Simulation summary

| formula | space group | theory | result |
|---|---|---|---|
| monoclinic CaHf3N6Zr2 | C2/m, no. 12 | DFT (r2SCAN) | maximum ρλ over the transport axes 28.6 ×10⁻¹⁶ Ω m² |
| GdInTe2 | R-3m | r²SCAN+rVV10 | maximum integrated spin magnetization within an atomic sphere 7.04 μB |
| monoclinic Cr2O8RbSc | C2/m, no. 12 | DFT (r2SCAN) | Bader volume averaged over Rb sites 27.0 Å³; Bader volume averaged over Sc sites 8.4 Å³; Bader volume averaged over Cr sites 7.3 Å³; Bader volume averaged over O sites 17.9 Å³ |
| Cs4NaHf3H2F19 | P21/m | r²SCAN shifted to the HSE06 gap | refractive index at 589 nm in a direction 18° from the a axis 1.48; b-axis refractive index at 589 nm 1.49; index of refraction at 589 nm for light polarized 38° from the c-axis 1.49 |
| monoclinic C8H20Cl4MoO2 | P21/c, no. 14 | r²SCAN+rVV10 | Mo magnetic moment 1.11 μB |
| monoclinic Mn3O14P4Zn | P21/c, no. 14 | r²SCAN+U | atomic volume 11.3 Å³/atom |
| cubic MnPbRh2 | Fm-3m, no. 225 | DFT (r2SCAN) | free-carrier plasma energy without interband screening 4.68 eV; lowest plasmon energy 13.54 eV; solar absorptance α_s (opaque) 48 %; T_vis of a 10 nm film 30 %; average interband ε₂ between 800 and 2500 nm 21 |
| orthorhombic NiPtZr | Cmcm, no. 63 | DFT (r2SCAN) | interband part of Im ε(ω) at a photon energy of 0.5 eV 69; interband part of Im ε(ω) at a photon energy of 0.75 eV 57; interband part of Im ε(ω) at a photon energy of 1 eV 44; interband part of Im ε(ω) at a photon energy of 1.25 eV 37; interband part of Im ε(ω) at a photon energy of 1.5 eV 35; interband part of Im ε(ω) at a photon energy of 2 eV 27 |